Relaxed structures from a DFT study of interstitial F at the Si core of the 90° Shockley partial in SiC (F-43m)

They can include metastable forms and reference structures, such as a clean host or a free molecule. Learned potentials proposed many of the starting structures, and made any amorphous part.

The defect in the dipole's cell (C288FSi288, net moment 1 μB), relaxed in r2SCAN:
577
Lattice="15.0888 -15.1411 0.0158 16.9147 15.1411 -0.0209 0 0 12.3218" pbc="T T T"
Si 17.441 -12.276 0.015
C 12.049 -10.413 0.01
Si 13.829 -9.774 0.009
C 8.441 -7.878 0.016
C 13.819 -7.881 0.007
Si 15.603 -7.25 0.007
C 15.644 -5.363 0.006
C 20.925 -5.385 0.007
Si 22.697 -4.788 0.023
Si 6.599 -4.694 0.007
Si 12.094 -4.716 0.004
Si 17.43 -4.731 0.005
C 22.75 -2.904 0.024
C 27.84 -2.918 0.007
C 12.205 -2.825 0.006
C 17.54 -2.844 0.002
Si 2.863 -2.2 0.011
Si 14.046 -2.198 0.007
C 2.586 -0.311 0.043
C 14.319 -0.314 0.014
Si 0.784 0.324 0.007
Si 16.114 0.325 -0.003
C 16.292 2.214 0.001
C 27.261 2.159 0.005
C 11.086 2.349 -0.001
Si 18.091 2.845 -0.004
Si 29.034 2.832 -0.007
Si 12.845 2.902 0.005
C 18.16 4.737 0.001
C 23.549 4.686 0.028
C 12.874 4.766 0.008
Si 25.349 5.334 0.004
Si 9.349 5.387 -0.008
Si 14.638 5.378 0.004
Si 19.955 5.357 0.005
C 9.34 7.238 -0.001
C 14.637 7.256 0.006
C 19.969 7.258 0.001
Si 11.105 7.85 0.021
Si 16.402 7.888 0
Si 21.757 7.89 0.006
C 11.079 9.712 0.048
C 16.36 9.775 -0.005
C 21.729 9.796 -0.006
Si 12.824 10.354 0.006
Si 18.123 10.408 -0.009
C 18.022 12.299 -0.017
Si 14.462 12.907 -0.018
Si 10.95 0.504 0.139
Si 23.542 2.758 0.065
Si 24.518 -2.325 0.17
C 25.053 -0.501 0.605
Si 8.823 0.5 1.199
C 26.584 -0.495 1.315
C 13.043 -12.934 1.546
Si 14.802 -12.291 1.55
C 14.732 -10.404 1.548
C 20.029 -10.367 1.531
Si 16.498 -9.766 1.549
C 11.128 -7.886 1.548
C 16.487 -7.883 1.546
C 21.775 -7.887 1.54
Si 12.927 -7.251 1.549
Si 18.257 -7.247 1.545
C 12.966 -5.353 1.55
C 18.29 -5.369 1.545
C 7.548 -5.292 1.545
Si 20.064 -4.753 1.547
Si 9.369 -4.666 1.513
Si 14.773 -4.728 1.547
C 20.15 -2.871 1.54
C 9.412 -2.736 1.457
Si 11.346 -2.154 1.529
Si 16.702 -2.203 1.542
C 22.174 -0.382 1.49
C 16.951 -0.317 1.529
Si 18.771 0.312 1.5
Si 30.158 0.313 1.51
C 3.257 2.232 1.529
C 13.659 2.221 1.545
C 18.97 2.202 1.53
C 8.457 2.312 1.475
Si 20.799 2.806 1.534
Si 4.979 2.909 1.52
Si 10.214 2.948 1.532
Si 15.439 2.851 1.543
C 15.502 4.739 1.544
C 20.85 4.713 1.543
C 26.241 4.669 1.538
C 10.223 4.794 1.542
Si 6.697 5.4 1.513
Si 11.996 5.38 1.547
Si 17.282 5.369 1.541
C 17.292 7.262 1.541
C 22.667 7.257 1.548
Si 13.749 7.872 1.548
Si 19.072 7.892 1.54
C 13.711 9.748 1.549
C 19.039 9.791 1.534
Si 15.458 10.394 1.536
Si 20.818 10.432 1.534
C 15.363 12.28 1.522
Si 17.099 12.93 1.522
C 16.871 14.821 1.518
Si 11.126 -9.801 1.551
Si 23.545 -7.295 1.553
Si 7.543 -7.229 1.557
C 23.54 -5.449 1.56
Si 25.288 -4.84 1.626
C 3.821 -2.808 1.552
C 14.885 -2.838 1.551
Si 21.922 -2.272 1.554
Si 26.959 -2.331 1.554
Si 5.607 -2.142 1.564
C 5.34 -0.251 1.592
C 11.765 -0.297 1.595
Si 3.471 0.348 1.56
Si 13.52 0.33 1.563
Si 26.262 2.73 1.551
Si 22.655 5.331 1.567
C 11.989 7.242 1.558
C 25.259 -2.997 1.715
C 24.383 2.109 1.656
Si 23.918 0.233 1.869
C 9.105 -0.28 2.912
Si 8.603 -2.111 3.03
C 29.263 -0.337 3.007
Si 21.343 0.269 3.019
Si 27.39 0.265 2.961
Si 7.583 2.945 3.025
C 7.582 4.796 3.047
C 15.708 -12.924 3.086
Si 17.456 -12.281 3.089
C 12.045 -10.42 3.088
C 17.391 -10.4 3.086
Si 13.826 -9.778 3.086
Si 19.145 -9.757 3.082
C 8.44 -7.88 3.095
C 13.82 -7.886 3.086
C 19.129 -7.888 3.084
Si 15.603 -7.252 3.085
Si 20.893 -7.275 3.083
Si 10.235 -7.229 3.085
C 15.645 -5.366 3.085
C 20.902 -5.42 3.087
C 10.257 -5.301 3.074
Si 22.667 -4.847 3.094
Si 12.082 -4.705 3.088
Si 17.43 -4.732 3.084
Si 6.651 -4.637 3.092
C 22.674 -3.022 3.09
C 27.842 -2.906 3.102
C 12.168 -2.805 3.098
C 17.539 -2.848 3.081
C 6.642 -2.664 3.089
Si 2.859 -2.198 3.084
Si 14.033 -2.191 3.092
Si 19.327 -2.223 3.078
C 2.615 -0.305 3.077
C 14.311 -0.31 3.111
C 19.555 -0.335 3.057
Si 0.808 0.325 3.064
Si 10.884 0.349 3.101
Si 16.119 0.323 3.086
C 11.024 2.237 3.065
C 16.296 2.213 3.079
C 21.663 2.158 3.096
C 27.236 2.164 3.063
C 5.825 2.349 3.067
Si 18.096 2.842 3.074
Si 29.022 2.822 3.059
Si 12.803 2.855 3.08
C 12.851 4.735 3.086
C 18.165 4.737 3.079
C 23.546 4.685 3.128
Si 25.349 5.331 3.085
Si 9.346 5.398 3.078
Si 14.626 5.363 3.084
Si 19.96 5.359 3.082
C 9.338 7.249 3.085
C 14.63 7.245 3.086
C 19.978 7.267 3.079
Si 11.107 7.845 3.104
Si 16.397 7.882 3.081
Si 21.771 7.906 3.084
C 11.087 9.697 3.13
C 16.357 9.771 3.076
C 21.76 9.833 3.074
Si 12.823 10.356 3.094
Si 18.12 10.406 3.072
C 18.019 12.298 3.061
Si 14.455 12.916 3.054
Si 6.016 0.499 3.209
Si 23.531 2.759 3.185
Si 24.354 -2.349 3.268
C 23.845 -0.516 3.731
Si 8.109 0.505 4.272
C 22.307 -0.503 4.405
C 26.728 -0.382 4.547
C 13.028 -12.938 4.619
Si 14.794 -12.296 4.622
C 14.727 -10.407 4.626
C 20.027 -10.364 4.631
Si 11.144 -9.778 4.629
Si 16.495 -9.768 4.624
C 11.137 -7.872 4.624
C 16.484 -7.885 4.626
C 21.777 -7.886 4.625
Si 18.254 -7.251 4.623
Si 23.546 -7.286 4.64
Si 7.542 -7.23 4.637
Si 12.932 -7.246 4.624
C 12.971 -5.352 4.622
C 18.285 -5.376 4.625
C 23.542 -5.433 4.647
C 7.547 -5.296 4.632
Si 20.058 -4.767 4.625
Si 9.364 -4.663 4.626
Si 14.776 -4.728 4.625
C 20.136 -2.895 4.622
C 3.8 -2.829 4.619
C 14.892 -2.842 4.623
C 9.401 -2.732 4.628
Si 21.905 -2.329 4.613
Si 26.953 -2.274 4.631
Si 16.704 -2.203 4.62
Si 5.568 -2.145 4.622
C 16.954 -0.318 4.619
Si 3.404 0.338 4.632
Si 13.461 0.34 4.646
Si 18.752 0.316 4.602
Si 30.134 0.31 4.563
C 3.248 2.231 4.618
C 13.649 2.222 4.622
C 18.958 2.207 4.617
C 8.443 2.314 4.559
Si 15.437 2.847 4.618
Si 20.78 2.821 4.621
Si 26.332 2.809 4.636
Si 4.974 2.912 4.617
Si 10.204 2.899 4.604
C 15.499 4.736 4.622
C 20.843 4.723 4.627
C 26.276 4.713 4.621
C 10.218 4.763 4.613
Si 22.648 5.343 4.648
Si 6.699 5.396 4.599
Si 11.989 5.368 4.628
Si 17.281 5.365 4.619
C 11.986 7.233 4.64
C 17.29 7.257 4.62
C 22.664 7.263 4.629
Si 13.748 7.865 4.627
Si 19.07 7.886 4.619
C 13.712 9.739 4.627
C 19.034 9.782 4.612
Si 15.457 10.394 4.615
Si 20.811 10.421 4.612
C 15.36 12.284 4.6
Si 17.097 12.93 4.596
C 16.865 14.823 4.57
Si 25.297 -4.829 4.685
C 25.274 -2.977 4.74
Si 11.305 -2.155 4.655
C 5.153 -0.279 4.669
C 11.596 -0.271 4.694
C 24.554 2.142 4.741
Si 24.983 0.259 4.954
C 7.816 -0.28 6.008
Si 21.516 0.26 6.049
Si 8.318 -2.138 6.104
C 19.642 -0.338 6.103
C 29.351 -0.34 6.122
Si 0.772 0.323 6.145
Si 16.116 0.325 6.148
Si 27.558 0.264 6.08
C 21.693 2.159 6.138
C 5.87 2.26 6.147
Si 7.595 2.922 6.112
C 7.58 4.778 6.136
C 18.016 12.295 6.142
Si 14.462 12.906 6.141
C 15.693 -12.925 6.163
Si 17.438 -12.276 6.16
C 12.049 -10.413 6.17
C 17.386 -10.394 6.165
Si 13.829 -9.774 6.168
Si 19.139 -9.737 6.159
C 8.441 -7.878 6.177
C 13.819 -7.881 6.167
C 19.133 -7.869 6.164
Si 15.603 -7.25 6.167
Si 20.904 -7.258 6.165
Si 10.239 -7.239 6.164
C 15.643 -5.363 6.167
C 20.926 -5.386 6.17
C 10.272 -5.326 6.152
Si 22.697 -4.789 6.185
Si 6.596 -4.694 6.17
Si 12.094 -4.714 6.163
Si 17.43 -4.731 6.165
C 22.75 -2.904 6.186
C 27.839 -2.919 6.167
C 6.515 -2.797 6.165
C 12.205 -2.825 6.16
C 17.54 -2.844 6.162
Si 2.855 -2.203 6.161
Si 14.046 -2.197 6.162
Si 19.338 -2.219 6.154
C 2.561 -0.315 6.153
C 14.324 -0.314 6.156
Si 6.026 0.369 6.168
C 16.293 2.214 6.158
C 27.261 2.159 6.165
C 11.084 2.343 6.156
Si 18.091 2.844 6.155
Si 23.542 2.758 6.225
Si 29.034 2.832 6.152
Si 12.841 2.898 6.162
C 18.16 4.737 6.161
C 23.549 4.686 6.189
C 12.872 4.763 6.168
Si 25.349 5.335 6.165
Si 9.347 5.382 6.152
Si 14.636 5.377 6.164
Si 19.954 5.356 6.165
C 9.339 7.235 6.161
C 14.636 7.254 6.167
C 19.968 7.256 6.162
Si 11.103 7.848 6.182
Si 16.4 7.886 6.161
Si 21.756 7.889 6.166
C 11.078 9.711 6.209
C 16.358 9.773 6.156
C 21.727 9.793 6.156
Si 12.823 10.352 6.166
Si 18.12 10.405 6.152
Si 24.518 -2.325 6.332
Si 10.95 0.494 6.295
C 25.053 -0.501 6.767
Si 8.875 0.488 7.346
C 26.585 -0.495 7.477
C 9.421 -2.731 7.608
C 8.465 2.293 7.639
C 13.042 -12.935 7.705
Si 14.799 -12.291 7.706
C 14.731 -10.404 7.708
C 20.021 -10.363 7.691
Si 11.126 -9.801 7.711
Si 16.496 -9.766 7.706
C 11.128 -7.885 7.708
C 16.487 -7.883 7.706
C 21.775 -7.894 7.705
Si 12.927 -7.25 7.709
Si 23.544 -7.299 7.713
Si 7.544 -7.228 7.718
Si 18.256 -7.247 7.705
C 23.539 -5.452 7.722
C 12.966 -5.351 7.709
C 18.29 -5.368 7.706
C 7.549 -5.291 7.706
Si 20.064 -4.753 7.708
Si 9.37 -4.663 7.671
Si 14.772 -4.726 7.707
C 20.149 -2.871 7.702
C 3.804 -2.82 7.712
C 14.885 -2.835 7.709
Si 21.922 -2.272 7.715
Si 26.959 -2.331 7.715
Si 5.583 -2.155 7.718
Si 16.702 -2.201 7.701
Si 11.361 -2.148 7.683
C 22.173 -0.382 7.651
C 5.199 -0.266 7.704
C 11.82 -0.298 7.728
C 16.951 -0.316 7.687
Si 3.376 0.341 7.668
Si 13.552 0.333 7.711
Si 18.771 0.313 7.659
Si 30.157 0.313 7.669
C 3.237 2.233 7.683
C 13.669 2.224 7.701
C 18.97 2.202 7.69
Si 26.262 2.73 7.712
Si 20.799 2.807 7.694
Si 4.958 2.921 7.658
Si 10.22 2.941 7.691
Si 15.445 2.853 7.701
C 15.504 4.74 7.704
C 20.851 4.713 7.703
C 26.241 4.669 7.699
C 10.223 4.787 7.703
Si 22.655 5.331 7.728
Si 6.695 5.391 7.673
Si 11.996 5.379 7.708
Si 17.283 5.369 7.702
C 11.988 7.24 7.719
C 17.292 7.261 7.702
C 22.667 7.257 7.709
Si 13.748 7.871 7.709
Si 19.071 7.889 7.701
C 13.709 9.747 7.71
C 19.034 9.786 7.695
Si 15.457 10.393 7.696
Si 20.811 10.424 7.694
C 15.362 12.279 7.683
Si 17.096 12.929 7.68
C 16.871 14.822 7.672
Si 25.287 -4.842 7.786
C 24.383 2.109 7.817
C 25.259 -2.998 7.876
Si 23.918 0.233 8.03
C 9.28 -0.302 9.107
Si 27.392 0.265 9.123
C 15.699 -12.924 9.247
Si 17.442 -12.278 9.249
C 12.045 -10.421 9.249
C 17.386 -10.399 9.247
Si 13.827 -9.778 9.248
Si 19.138 -9.753 9.242
C 13.82 -7.886 9.247
C 19.127 -7.887 9.245
Si 15.603 -7.252 9.246
Si 20.892 -7.276 9.244
Si 10.236 -7.229 9.245
C 15.644 -5.365 9.246
C 20.901 -5.421 9.248
C 10.259 -5.301 9.233
Si 12.084 -4.703 9.248
Si 17.429 -4.731 9.245
Si 6.651 -4.632 9.25
C 17.537 -2.847 9.242
C 6.646 -2.655 9.244
Si 2.851 -2.201 9.245
Si 19.326 -2.222 9.239
Si 8.653 -2.118 9.194
C 2.595 -0.301 9.242
C 19.552 -0.334 9.218
C 29.268 -0.337 9.17
Si 0.791 0.327 9.229
Si 10.998 0.349 9.242
Si 16.127 0.325 9.248
Si 21.342 0.27 9.18
C 11.05 2.242 9.225
C 16.3 2.215 9.24
C 27.237 2.164 9.225
C 5.791 2.342 9.225
Si 18.098 2.843 9.235
Si 29.022 2.822 9.22
Si 7.583 2.906 9.172
Si 12.822 2.862 9.238
C 12.858 4.74 9.246
C 18.166 4.738 9.24
C 7.573 4.763 9.214
Si 25.35 5.331 9.246
Si 9.341 5.387 9.236
Si 14.63 5.366 9.244
Si 19.961 5.36 9.243
C 9.333 7.24 9.245
C 14.631 7.247 9.247
C 19.978 7.268 9.24
Si 16.398 7.883 9.241
Si 21.771 7.906 9.245
C 16.356 9.771 9.237
C 21.76 9.834 9.234
Si 18.118 10.405 9.233
C 18.014 12.297 9.223
Si 14.456 12.915 9.215
C 8.441 -7.88 9.256
Si 22.666 -4.848 9.254
C 22.674 -3.022 9.251
C 27.842 -2.906 9.263
C 12.173 -2.802 9.258
Si 14.039 -2.187 9.253
C 14.324 -0.306 9.274
Si 5.59 0.538 9.272
C 21.662 2.159 9.257
Si 23.531 2.76 9.346
C 23.547 4.685 9.289
Si 11.105 7.841 9.264
C 11.086 9.694 9.291
Si 12.822 10.355 9.255
Si 24.353 -2.349 9.428
F 7.147 0.125 9.492
C 23.845 -0.516 9.892
C 22.307 -0.503 10.566
Si 8.487 0.487 10.596
C 26.729 -0.382 10.708
Si 30.137 0.31 10.73
C 8.46 2.297 10.725
C 16.873 14.825 10.745
C 13.028 -12.937 10.782
Si 14.794 -12.296 10.788
C 14.727 -10.408 10.789
C 20.021 -10.359 10.793
Si 11.144 -9.779 10.79
Si 16.494 -9.769 10.789
C 11.138 -7.872 10.785
C 16.484 -7.886 10.787
C 21.776 -7.889 10.784
Si 18.253 -7.251 10.786
Si 23.545 -7.287 10.801
Si 7.543 -7.23 10.797
Si 12.932 -7.246 10.786
C 12.971 -5.351 10.784
C 18.285 -5.375 10.786
C 23.541 -5.434 10.807
C 7.549 -5.294 10.791
Si 20.058 -4.766 10.785
Si 25.297 -4.83 10.846
Si 9.37 -4.672 10.789
Si 14.776 -4.727 10.787
C 20.135 -2.894 10.783
C 3.799 -2.827 10.78
C 14.891 -2.84 10.787
C 9.418 -2.744 10.797
Si 21.904 -2.329 10.773
Si 26.953 -2.274 10.793
Si 11.321 -2.154 10.819
Si 16.704 -2.201 10.783
Si 5.565 -2.149 10.777
C 5.114 -0.265 10.836
C 16.953 -0.317 10.785
Si 3.351 0.341 10.83
Si 13.485 0.345 10.818
Si 18.751 0.317 10.766
C 3.236 2.235 10.783
C 13.657 2.227 10.787
C 18.958 2.208 10.779
Si 20.78 2.821 10.782
Si 26.333 2.809 10.797
Si 4.958 2.927 10.793
Si 10.233 2.914 10.761
Si 15.443 2.851 10.781
C 15.503 4.739 10.784
C 20.844 4.724 10.788
C 26.276 4.713 10.782
C 10.221 4.767 10.772
Si 22.648 5.343 10.809
Si 6.695 5.394 10.76
Si 11.995 5.372 10.789
Si 17.283 5.367 10.781
C 11.987 7.235 10.8
C 17.292 7.259 10.781
C 22.665 7.264 10.79
Si 13.749 7.867 10.788
Si 19.071 7.887 10.78
C 13.712 9.74 10.789
C 19.034 9.783 10.773
Si 15.457 10.395 10.776
Si 20.811 10.421 10.772
C 15.361 12.286 10.762
Si 17.098 12.931 10.762
C 25.274 -2.978 10.901
C 11.637 -0.266 10.867
C 24.554 2.142 10.902
Si 24.983 0.259 11.114
C 7.834 -0.289 12.142
Si 21.516 0.26 12.21
Si 27.558 0.264 12.242
C 15.697 -12.924 12.331
C 17.387 -10.394 12.33
Si 19.139 -9.737 12.328
C 19.133 -7.869 12.326
Si 20.903 -7.256 12.325
Si 10.24 -7.242 12.327
C 10.273 -5.33 12.317
C 6.521 -2.792 12.322
Si 8.33 -2.161 12.268
Si 19.338 -2.219 12.315
C 19.642 -0.338 12.265
C 29.351 -0.34 12.286
Si 6.043 0.383 12.316
C 21.693 2.159 12.299
C 5.875 2.268 12.3
Si 7.594 2.933 12.281
C 7.583 4.783 12.292
